First-principles data

Crystal, Space group, Method, C44 [GPa], VRH Poisson's ratio, Polycrystalline P-wave velocity [km/s], Polycrystalline shear wave velocity [km/s], Debye temperature from elastic constants [K]
Mo2IrGe2, P4/mbm, MACE-MPA-0 (machine-learned potential), 95.98, 0.352, 5.161, 2.467, 333.3
Hf2VPt, P4/mmm, PET-OMAD-S (machine-learned potential), 78.63, 0.329, 4.032, 2.037, 262.5